HSE06 run on ordered InTe₀.₅S₀.₅, S-site Se in a sheet, on 1 of 9 sublattice sites (remark: doubtful) finished: ionization potential (IP) = 6.2 eV